Calculated properties

Task: estimate the r2SCAN result for (Si, Ce)-codoped t-Hf0.5Zr0.5O2 (P42/nmc) with dopants on 3.12% and 3.12% of cation sites, respectively (zero pressure, one Hf15Zr15SiCeO64 SQS) (remark: the same calculation in r2SCAN+rVV10 missed its lab check; the tetragonal cell is distorted, and is tetragonal only on average).
Answer: orientationally averaged static dielectric constant, clamped cell 39.8, lowest principal clamped static permittivity ε^S 19.8, middle principal static relative permittivity at fixed strain 43.2 and highest principal component of the static clamped-strain permittivity 56.5

Q: What does r2SCAN give for the H-Ga pair (H_i–Ga_Al) in theta-Al2O3 (charge -1, C1 symmetry, atom: the defect's H, with 2 Al as neighbours)?
A: The largest wavenumber from the one-atom partial Hessian (rest of the lattice frozen) is 2050 cm^-1, the Einstein wavenumber along the intermediate principal axis (all other atoms fixed) is 1793 cm^-1 and the Einstein wavenumber along the softest principal axis (all other atoms fixed) is 1205 cm^-1.

Task: estimate the r2SCAN+rVV10//rev-vdW-DF2 result for IrCp(CO)2 adsorbed on Ir(211) precovered with 7.7 O per nm² (1.82 nm² cell) (remark: the same calculation in rev-vdW-DF2 missed its lab check on clean surfaces; an adsorbed state may be short-lived).
Answer: adsorption energy (negative values indicate binding) -2.86 eV

Task: estimate the r2SCAN + T-matrix result for As on the Ga site (As_Ga) in wurtzite GaN (charge-neutral) (remark: not checked against measurements).
Answer: lowest resonant phonon-scattering frequency, sharp or broad, from the scattering phase shifts 3.6 THz

Task: estimate the RPBE on rescaled rev-vdW-DF2 geometries result for chemisorbed C on stepped Ru(10-15) (1.0 C/nm², most stable site) (remark: the same calculation in rev-vdW-DF2 missed its lab check on pure metals).
Answer: chemisorption energy of C for μ_C = E(CH4) − 2 E(H2) (gas-phase references, negative if exothermic) 1.38 eV

Task: estimate the rev-vdW-DF2 result for the band of the Si-O stretch of OH bonded to Si (mixed with the Si-O stretch of O bonded to Ru and Si; the highest in wavenumber of 3 such; one mode per cell) at the reacting site after the step O-H* + O-Ru(C5H5)* → (O)2Ru* + CpH (earlier: RuCp2 binds at O-H and loses Cp as CpH) on amorphous SiO2 with a surface OH density of 4.1 nm⁻² (1.5 nm² supercell) (remark: such values missed their lab check in r2SCAN+rVV10; one small patch, and a learned potential made the glass; the product may have lower forms).
Answer: harmonic vibrational wavenumber ν̃ 997 cm^-1

Q: What does LAK on r2SCAN geometries give for Zn2SnO4 (P4122), with 25% of Sn replaced by W (3.1 × 10^21 cm^-3) (neutral dopants in a periodic supercell, undoped r2SCAN lattice parameters, without SOC) (remark: not checked against measurements; dopant states pin the Fermi level, so the carrier count is an estimate)?
A: The Fermi level relative to the conduction band minimum is 0.194 eV.

Task: estimate the r2SCAN+rVV10 result for polar orthorhombic HfO2 (space group 29) with cation-site In at 6.25% and compensating O vacancies on 1.56% of the O sublattice ((111) film, +2% biaxial strain, Hf30In2O63 SQS cell, homogeneous polarization switching via Pbcm with O crossing the cation planes) (remark: not checked against measurements).
Answer: energy barrier to polarisation reversal, ΔE_b 199.4 meV per formula unit, energy of the switched state relative to the initial state, with the dopant sites unchanged 13.2 meV per formula unit, P_s along c (ΔP/2) 71.3 μC cm⁻² and out-of-plane spontaneous polarization 40.6 μC cm⁻²

Q: What does transition-state theory on rev-vdW-DF2//r2SCAN+rVV10 give for the reaction O-Ti(NMe2)3* + H2O → O-Ti(NMe2)2(OH)* + HNMe2 (co-reactant's ligand exchange; following O-H* + Ti(NMe2)4 → O-Ti(NMe2)3* + HNMe2; the grafted Ti is bonded to two O and one OH of the surface) on hydroxylated monoclinic ZrO2 (001) with a bridging OH density of 7.5 nm⁻² (1.07 nm² surface cell) (remark: r2SCAN+rVV10 missed its lab check on barriers; a higher saddle may lie on the way; a lower path may exist; the barrier may be largely the molecule's release from another site)?
A: The log10(k/s⁻¹) from the adsorbed state at 300 °C is -0.7 and the log10(k/s⁻¹) from the adsorbed state at 400 °C is 1.4.

Q: What does r2SCAN+rVV10 give for a short-circuited TiN(111)/Hf0.5Zr0.5O2(001)/TiN(111) capacitor with a polar Pca2_1 film and Ti-terminated electrodes (8 cation planes thick, ordered alloy, rock-salt TiN strained to fit the film, abrupt single-domain model, polarization counted from cubic fluorite, with 1/2 O removed and 1/2 N added for each outermost cation at its top interface, polarized toward the top interface) (remark: not checked against measurements; the film became distorted at an interface)?
A: The normal component of the electric field within the film (negative if directed against the polarisation) is -2.6 MV/cm.

Task: estimate the transition-state theory on rev-vdW-DF2//r2SCAN+rVV10 result for the reaction O-H* + ZnMe2 → O-ZnMe* + CH4 (first ligand exchange) on amorphous InGaZnO4 with 6.9 OH per nm² (1.16 nm² cell) (remark: r2SCAN+rVV10 missed its lab check on barriers; one patch of a glass that a learned potential made).
Answer: log10(k/s⁻¹) from the adsorbed state at 300 °C 8.6 and log10(k/s⁻¹) from the adsorbed state at 400 °C 9.2

Q: What does r2SCAN ΔSCF on r2SCAN+rVV10 geometries give for a surface Cu atom (bonded to 9 Cu, and to C of the adsorbate; 0.2 Å above the adsorbate-free surface's top heavy atom) beside the adsorbed product of the step Cu(acac)2 → Cu(acac)* + acac* on Cu(111) (clean surface) (at a coverage of 1.14/nm²) (remark: its lab check passed, but had no case like this; the product may have lower forms)?
A: The BE(Cu 2p3/2) relative to the Fermi edge with single-line experimental calibration is 932.60 eV, the XPS chemical shift of Cu 2p3/2 from the substrate component is -0.20 eV, the initial-state contribution to the Cu 2p3/2 core-level shift relative to the substrate peak is -0.23 eV and the final-state contribution to the Cu 2p3/2 core-level shift relative to the substrate peak is 0.03 eV.

Task: estimate the HSE06-D3(BJ)//r2SCAN+rVV10 result for the reaction Mn(CH3COO)* + Cl* → Mn vacancy + MnCl(CH3COO)(g) at a top Mn atom (originally bonded to 5 Cl) on MnCl2(10-14) (surface unit cell of 1.58 nm²) (remark: not checked against measurements).
Answer: desorption energy (E_des) of the etch product 3.05 eV

Task: estimate the harmonic transition-state theory on optB88-vdW//rev-vdW-DF2 result for the decomposition of surface-bound RhF6 to surface-bound RhF5 and F on Rh(111) with 9.9 coadsorbed O atoms per nm² (1.01 nm² surface supercell) (remark: the same calculation in rev-vdW-DF2 missed its lab check on clean surfaces' barriers; the barrier may be too high, as the path starts above the reactants' lowest state; the layer rearranges into a higher form than its reference, and a lower one may exist; the search may have missed a lower arrangement of the layer; any barrier to entering the layer is left out; no saddle was found on the path; may be too fast, as any rise to the separated fragments isn't counted).
Answer: log10 of the probability of reaction per impinging gas molecule at 300 °C, provided the layer does not block it 0.0

Q: What does DD-r2SCAN give for Tc on Si's site in β-Si3N4 [P63/m] (net spin 1 μB at charge 0 and 0 μB at charge -1) (remark: such barriers missed their lab check, and real ones can be far lower)?
A: The ΔE_b for e⁻ capture (Marcus), initial charge state 0 is 2.43 eV.

Q: What does r2SCAN give for cubic Al3Sc [Pm-3m] (L12 structure, uniaxial-strain loading normal to (100) (transverse strains zero))?
A: The σ_true at 1.2% tensile strain is 2.40 GPa, the σ_true at 3% tensile strain is 5.69 GPa, the σ_true at 6% tensile strain is 10.2 GPa, the σ_true at 9% tensile strain is 13.7 GPa and the σ_true at 12% tensile strain is 15.5 GPa.

Task: estimate the HSE06 on r2SCAN geometries result for an In atom (bonded to 5 O; 2.70 Å from the defect) at interstitial H (charge +1; as a hydroxyl; nearest metals In at 2.6 Å, In at 2.7 Å, In at 2.7 Å, Zn at 2.8 Å and In at 2.9 Å) in amorphous In-Zn oxide (In:Zn = 2:1) (remark: such values missed their lab check, which had only other elements; a learned potential made the glass; includes a lasting rearrangement of the glass).
Answer: ¹¹⁵In C_Q -185 MHz

Task: estimate the PBEsol result for BAs [F-43m] (in tension along [211], other stresses relaxed).
Answer: σ_true at 15% tensile strain 30.2 GPa, σ_true at 17.5% tensile strain 30.7 GPa, σ_true at 18.8% tensile strain 30.3 GPa and σ_true at 20% tensile strain 28.2 GPa

Q: What does HSE06 give for the N-N pair (N_O–N_O) in A-type La2O3 (charge +1, spin 1/2, on the O site with 6 La at a mean 2.73 Å and the O site with 4 La at a mean 2.39 Å, about Cs symmetry, nucleus: La with 6 O at 2.33 to 2.86 Å and 2 N at 2.50 to 2.94 Å, 2.94 Å from the atom with the most spin) (remark: this charge is never the stable one; the isotropic part lacks core polarization)?
A: The principal ¹³⁹La hyperfine coupling of smallest magnitude is 5.30 MHz, the lanthanum-139 principal hyperfine constant A_2 (second largest in magnitude) is 8.19 MHz and the largest-magnitude principal value of the ¹³⁹La hyperfine tensor is 50.9 MHz.

Q: What does optB88-vdW//rev-vdW-DF2 give for the reaction AlH(CH3)2* → Al(CH3)2* + H* on Al-terminated RuAl(100) precovered with 11.2 CO per nm² (1.07 nm² surface supercell) (remark: this method puts whole depositions too far uphill; an adsorbed state may be short-lived; the layer rearranges into a higher form than its reference, and a lower one may exist)?
A: The reaction energy with each species adsorbed separately is 0.88 eV.

Q: What does r2SCAN give for an O atom (bonded to 4 Ga; 2.76 Å from the defect) at interstitial H (charge +1; as a hydroxyl; nearest metals Ga at 2.3 Å, Ga at 2.4 Å, Ga at 2.5 Å, Ga at 2.6 Å and Ga at 3.4 Å) in amorphous Ga-Zn oxide (Ga:Zn = 5:1) (remark: not checked against measurements; a learned potential made the glass; includes a lasting rearrangement of the glass; without the cell's charged background, about 0.2 eV higher per unit of positive charge; with the core hole its sign may differ)?
A: The O 1s binding energy shift without final-state effects, relative to the O average in the defect-free film is 0.41 eV and the change in the atom's initial-state O 1s binding energy on introducing the defect is 0.45 eV.

Q: What does ωB97M-V//ωB97X-D3(BJ) give for the gas-phase dissociative ionization e⁻ + TiCl3(Me-amd) → TiCl2(Me-amd)⁺ + Cl + 2 e⁻ (Me-amd: N,N'-dimethylacetamidinato) (remark: not checked against measurements)?
A: The thermochemical threshold at 0 K is 10.18 eV.

Task: estimate the LAK on r2SCAN geometries result for rhombohedral (R3m) InGaZnO4 in which 4% of the Ga is replaced by Nb ([Nb] = 4.9×10²⁰ cm⁻³) (Ga and Zn on separate crystal planes, periodically arranged neutral dopants, cell fixed to the undoped r2SCAN one, site point group m, spin-orbit interaction omitted) (remark: the same calculation in HSE06 missed its lab check).
Answer: optical effective mass along the c axis (undoped host, rigid bands, same electron concentration) 0.426 m0 and m_opt,⊥c (undoped host, RBA, matched electron concentration) 0.412 m0

Q: What does PBEsol give for the antipolar Pbca phase of ZrO2 with Y substituted on 12.5% of the cation sites and 3.12% of the O sites vacant for charge compensation (on a (001) polar-phase template at -2% epitaxial strain, in its own energetically favored orientation, one Zr28Y4O62 quasirandom configuration) (remark: not checked against measurements; a more distorted form of the stress-free polar phase is lower)?
A: The energy referenced to the polar Pca21 film is -44.5 meV per formula unit.

Task: estimate the LAK on r2SCAN geometries result for an O atom (bonded to 2 Ga and 1 Zn; 2.72 Å from the defect) at an O vacancy holding one H (charge -1; as H on metal; the missing O was bonded to 2 Ga and 1 Zn; nearest metals Ga at 1.7 Å, Zn at 1.9 Å, Ga at 2.5 Å, Zn at 3.2 Å and Ga at 3.3 Å) in amorphous InGaZnO_x (In/Ga/Zn molar ratio 1/3/6) (remark: such values missed their lab check; a learned potential made the glass; it may ionize in a larger cell; metals trap two of the electrons, and in HSE06 such forms are almost never as stable as charge +1).
Answer: ¹⁷O quadrupolar coupling constant C_Q 5.14 MHz

Task: estimate the TASK result for an O vacancy with added F near the interface of amorphous Al2O3 on SnO(001) (distance from interface 1 into the amorphous Al2O3: 1.1 Å) (remark: one site in one model; one charge is only metastable; includes a wider rearrangement of the stack; the same calculation in HSE06 missed its lab check).
Answer: thermodynamic charge transition level ε(+1/0) referenced to the SnO valence band maximum 1.81 eV and thermodynamic charge transition level ε(0/-1) referenced to the SnO valence band maximum -1.54 eV

Q: What does r2SCAN give for C at an interstitial site near the interface between (0001)-oriented 4H-SiC and its Al2O3 overlayer (0.5 Å into a-Al2O3 from interface 2 (C-face 4H-SiC(000-1)/Al2O3), coordinated by 1 C and 3 Si in charge state +2, by 2 Al, 1 C and 1 Si in charge state -4) (remark: one site in one model; includes a wider rearrangement of the stack; involves a charge that breaks a bond of the interface's own; not converged with the cell's size; the same calculation in HSE06 missed its lab check)?
A: The position of the 0/-2 charge transition level relative to the valence-band maximum of 4H-SiC is 1.01 eV.

Q: What does r2SCAN with semicore states give for a Ga atom (bonded to 4 O at 1.79 to 1.90 Å) in amorphous InGaZnO_x (In/Ga/Zn molar ratio 3/2/1) (defect-free quenched configuration #4) (remark: such values missed their lab check; a learned potential made the glass)?
A: The gallium-71 quadrupolar coupling C_Q is 23.9 MHz.

Q: What does r2SCAN molecular dynamics give for the S recoil in MoS2 (2H stacking, CN = 3 (Mo), 150-atom cell, 0 K, cell parameters from r2SCAN+rVV10, launched about 3° from a bond line, towards the bonded atom, 3° off the nearest bond, 47° to c, miss distance 0.1 Å from the Mo atom 2.4 Å in front) (remark: not checked against measurements; from the kinematics of one head-on collision with a free atom)?
A: The minimum xenon ion kinetic energy to reach the recoil threshold for any stable defect is 37.6 eV and the threshold electron energy for any lasting knock-on damage is 273 keV.

Task: estimate the r2SCAN+rVV10 result for a Si atom (in C3H9Si; bonded to 3 C, and to Pd of the surface) of reacted SiHMe3 (split into C3H9Si (on Pd) and H (on Pd)) on Pd(111) (clean surface) (at a coverage of 0.95/nm²) (remark: other products may be lower).
Answer: bonded Si–C distance 1.88 Å, Si–Pd(surf) bond length 2.31 Å and height along the surface normal, measured from the adsorbate-free slab's topmost heavy atom 2.4 Å

Task: estimate the transition-state theory on PBEsol result for a single gold adatom at the B-type step edge, with its triangular microfacet, on platinum (111) (remark: the same calculation in r2SCAN+rVV10 missed its lab check on barriers).
Answer: Γ_hop per path on the terrace at 25 °C 2.3e+09 s⁻¹, Γ_hop per path on the terrace at 100 °C 8.2e+09 s⁻¹ and Γ_hop per path on the terrace at 250 °C 3.5e+10 s⁻¹

Q: What does LAK on r2SCAN+rVV10 geometries give for 2H-phase WS2 (P63/mmc) with 2.08% Ge-for-S substitution (dopant concentration 7.7×10²⁰ cm⁻³) (bulk vdW solid, neutral dopant array, undoped-host lattice parameters from r2SCAN+rVV10, site point group 3m, SOC off) (remark: not checked against measurements; another form is close in energy, and other methods may prefer it; one dopant per cell can't show mixed charge states)?
A: The number of free carriers per dopant atom in the host bands is 0.00.